{"formula": "GaAl3As3Sb", "sg": "R3m", "case": "neutral As-on-Ga antisite, 32-atom cell, from the pure elements", "xc": "PET-MAD-S 1.6 (machine-learned potential)", "defect formation enthalpy ΔHf [eV]": 1.84}